Calculated properties

Si diffusion at the SiO2/Si(001) interface via the O–Si⁴⁺–O path (model A, hop around site 24, ∠Si–O–Si = 148° and 119°) was studied in PET-MAD (a learned potential), where its energy of formation relative to the atom in the silicon crystal equals 4.06 eV and its energy change ΔE of the diffusion jump equals -0.275 eV. Within r²SCAN (VASP, relaxed), an atom of sulfur inserted among 2 Ti and 3 Si neighbours in a void of the amorphous Ti0.50Si0.50 contact film on Si (sample no. 11, site no. 1) is found to have a segregation energy E_seg from the bulk of -2.22 eV, a change in electron Schottky barrier height of -0.0526 eV and an extra volume due to the impurity atom of 11.5 Å³. Within PET-MAD (a learned potential), the Σ17(410) Cu GB with C_i at site 2 and S_Cu at the tight site is found to have a segregation energy normalized by the number of defects of -0.78 eV, a grain boundary formation energy of 0.00747 J m⁻² and a grain boundary expansion of 0.933 angstrom. Sn for Si in the film (site 7, with 4 Ti, 2 Ge and 2 Si as neighbours) at a contact of amorphous Ti0.33(Si,Ge)0.67 on Si0.5Ge0.5, sample 4 was studied in r²SCAN (VASP, relaxed), where its segregation energy E_seg from the bulk equals 0.076 eV, its change in electron Schottky barrier height equals -0.0309 eV and its extra volume due to the impurity atom equals 6.75 Å³. Within RPA (GPAW), the +0.7%-strained Al(1 ML)/Rh(111) surface with adsorbed oxygen is found to have an O adsorption energy at 1/4 ML coverage of -4.56 eV. a Σ19(331) grain boundary in Cu with S in hole 1 and its roomy atom taken out and its tight atom taken out, in a 3-fold cell was studied in PET-MAD (a learned potential), where its segregation energy normalized by the number of defects equals -0.761 eV and its grain boundary expansion equals 0.661 angstrom. Within r2SCAN meta-GGA, the Rh Σ19(331) grain boundary co-doped with H in interstitial position 2 and Cl on the roomy Rh site is found to have a segregation energy normalized by the number of defects of -1.40 eV, a grain boundary expansion of 1.34 angstrom and a specific resistance of 0.586 fΩ m². silicon contacted by amorphous Ti0.50Si0.50 (sample 10) with Sn in place of Si at site 1 of plane 5 (4 neighboring Si atoms) was studied in PET-MAD (a learned potential, unrelaxed), where its segregation energy E_seg from the bulk equals 0.02 eV.